Within rev-vdW-DF2, a neutral vacant Si site (Va_Si) (site 1 of 2) in Ge5Si in R3, rhombohedral (periodic cell with 24 atoms) is found to have a calculated E_gap (HOMO-LUMO) of 0.000 eV. A N-for-O substitution (N_O) in LiCuAg6O4 in C2, monoclinic (substituted fraction x = 1/8) was studied in PBE, where its calculated E_gap (HOMO-LUMO) equals 0.000 eV. Within HSE06@PBE, GeSb2S4 in R3m (remark: doubtful: the step to a band edge, which was taken from another method's bands, may not hold here) is found to have a calculated E_gap (HOMO-LUMO) of 0.113 eV. TaNb5Sb6 in Cm, monoclinic was studied in LDA, where its calculated E_gap (HOMO-LUMO) equals 0.000 eV. Within PBE0+D3(BJ), a Sb-for-As substitution (Sb_As) (site 2 of 2) in ordered TaAs0.75P0.25 in C2, monoclinic (substituted fraction x = 1/12) (remark: doubtful) is found to have a calculated E_gap (HOMO-LUMO) of 0.822 eV. An In-for-Hf substitution (In_Hf) (site 1 of 2) in Hf2ZrSSe5 in P3m1, trigonal (substituted fraction x = 1/14) was studied in PBE+D3(BJ), where its calculated E_gap (HOMO-LUMO) equals 0.000 eV. Within SCAN, a neutral vacant Ge site (Va_Ge) (site 6 of 7) in ordered Ge0.7Si0.3 in Cm, monoclinic (periodic cell with 30 atoms) is found to have a calculated E_gap (HOMO-LUMO) of 0.000 eV. ZrRuO4 in Cmmm, orthorhombic was studied in PBEsol, where its calculated E_gap (HOMO-LUMO) equals 0.000 eV. Sb substituting for Ge in GeS in R3m (6.25% Sb) was studied in PBEsol, where its calculated E_gap (HOMO-LUMO) equals 0.000 eV. A Zr-for-vanadium substitution (Zr_V) in K2MnV2O7 in P-421m, tetragonal (substituted fraction x = 1/4) was studied in HSE06, where its calculated E_gap (HOMO-LUMO) equals 1.649 eV, its net μ_spin per cell equals 9 μB and its maximum spin magnetic moment on a single atom equals 4.394 μB. Within LDA, BiSbSeTe2 in R3m, rhombohedral is found to have a calculated E_gap (HOMO-LUMO) of 0.124 eV. Within revPBE, Ca3Ag3P2Bi in P3, trigonal is found to have a calculated E_gap (HOMO-LUMO) of 0.086 eV. Within PBE, Ge substituting for As in GaAs in I-4m2 (under +1% of biaxial strain in the (001) plane, 25% Ge) is found to have a calculated E_gap (HOMO-LUMO) of 0.000 eV. Cl substituting for S (site 3 of 4) in a sheet of Mo3S4Se2 (1 in 12) was studied in PBE0@PBE, where its calculated E_gap (HOMO-LUMO) equals 1.525 eV, its net μ_spin per cell equals 1 μB and its maximum spin magnetic moment on a single atom equals 0.568 μB. A Se-for-As substitution (Se_As) (next to 1 Ga and 3 In) in InGa2PAs2 in P3m1, trigonal (with 25% selenium) was studied in r²SCAN, where its calculated E_gap (HOMO-LUMO) equals 0.000 eV. Within vdW-DF-cx, an As-for-Si substitution (As_Si) (site 2 of 2) in ordered Ge0.75Si0.25 in P3m1, trigonal (substituted fraction x = 1/8) is found to have a calculated E_gap (HOMO-LUMO) of 0.000 eV. Within HSE06, C substituting for N (next to 3 Si) in Hf3Si3N8 in R3 (12.5% C) is found to have a calculated E_gap (HOMO-LUMO) of 1.832 eV, a net μ_spin per cell of 1 μB and a maximum spin magnetic moment on a single atom of 0.394 μB. Within PBEsol, a Ge-for-P substitution (Ge_P) in FePI in Pmn21, orthorhombic (substituted fraction x = 1/8) (remark: doubtful: the moment doesn't fit the electron count, so bands are partly filled on this k-mesh) is found to have a calculated E_gap (HOMO-LUMO) of 0.000 eV. A Ge-for-In substitution (Ge_In) (site 1 of 2) in ordered In0.4Ga0.6As in Cm, monoclinic (with 25% germanium) was studied in r²SCAN, where its calculated E_gap (HOMO-LUMO) equals 0.000 eV. Zn substituting for In (site 1 of 3) in In7PAs6 in R3 (1 in 14) was studied in vdW-DF-cx, where its calculated E_gap (HOMO-LUMO) equals 0.000 eV. A Bi-for-Zn substitution (Bi_Zn) in MgZn2Te3 in Imm2, orthorhombic (substituted fraction x = 1/10) was studied in HSE06, where its calculated E_gap (HOMO-LUMO) equals 1.221 eV, its net μ_spin per cell equals 1 μB and its maximum spin magnetic moment on a single atom equals 0.350 μB. Sb substituting for Te (site 1 of 2) in Cd5SSe2Te2 in R3m (25% Sb) was studied in RPBE, where its calculated E_gap (HOMO-LUMO) equals 0.000 eV. A C-for-N substitution (C_N) (next to 3 Al and 1 Sc) in ScGaAl2N4 in Pm, monoclinic (+3% biaxial strain in the (010) plane ({11-20} of the parent hexagonal lattice), 1 in 16 substituted) was studied in PBE0, where its calculated E_gap (HOMO-LUMO) equals 2.674 eV, its net μ_spin per cell equals 1 μB and its maximum spin magnetic moment on a single atom equals 0.436 μB. Within PBEsol, a neutral Ge vacancy (site 3 of 4) in SnGe in P3m1 (32-atom cell) is found to have a calculated E_gap (HOMO-LUMO) of 0.000 eV. Within PBE0@PBE, a C-for-N substitution (C_N) (next to 1 Ge and 2 Si) in ordered Ge0.5Si2.5N4 in I-4, tetragonal (substituted fraction x = 1/16) is found to have a calculated E_gap (HOMO-LUMO) of 2.985 eV, a net μ_spin per cell of 1 μB and a maximum spin magnetic moment on a single atom of 0.229 μB. A Se-for-As substitution (Se_As) in CdAs2 in I4122, tetragonal (with 25% selenium) was studied in PBEsol, where its calculated E_gap (HOMO-LUMO) equals 0.000 eV. Pd substituting for Au (2-fold site) in Au2P3 in C2/m (1 in 12) was studied in PBEsol, where its calculated E_gap (HOMO-LUMO) equals 0.000 eV. Neutral antisite Ge on the Te sublattice (Ge_Te) (next to 3 Ge and 3 Sn) in Sn2GeSeTe2 in P3m1, trigonal (periodic cell with 24 atoms) was studied in PBE, where its calculated E_gap (HOMO-LUMO) equals 0.000 eV. A neutral vacant Se site (Va_Se) (site 6 of 7) in ordered GaSe0.875S0.125 in P1, triclinic (periodic cell with 32 atoms) was studied in MS2, where its calculated E_gap (HOMO-LUMO) equals 0.352 eV. A neutral W vacancy (next to 3 S and 3 Se) in W2SSe3 in Pmn21 (24-atom cell) was studied in rev-vdW-DF2, where its calculated E_gap (HOMO-LUMO) equals 0.114 eV. Within HSE06, Co substituting for Cu in BiCuSeO in P4/nmm (1 in 8) is found to have a calculated E_gap (HOMO-LUMO) of 0.508 eV, a net μ_spin per cell of 2.003 μB and a maximum spin magnetic moment on a single atom of 1.921 μB. A Cd-for-Ga substitution (Cd_Ga) in CaGa2As2 in R-3m, rhombohedral (substituted fraction x = 1/14) was studied in LDA, where its calculated E_gap (HOMO-LUMO) equals 0.000 eV.